Calculated properties

1. Al₁₆Pt₇Zr₆ (Fm3̄m, #225): r²SCAN optical reflectivity R at 450 nm 49 %, optical reflectivity R at 550 nm 51 %, optical reflectivity R at 633 nm 48 %, optical reflectivity R at 650 nm 49 %
2. AsAu₂BiCs₄ (Amm2, #38): r2SCAN+rVV10 cell volume per atom 38.9 A^3/atom
3. Ga₃Mg₄Ni (Pmm2, #25): r²SCAN C11 64.3 GPa, C12 47.3 GPa, C13 37.1 GPa, C22 134 GPa, C23 44.0 GPa, C33 129 GPa
4. Cs2Rb4BiSb (P-6m2): r2SCAN+rVV10 ab-plane effective electron mass 0.20 m0, effective electron mass in the c direction 0.10 m0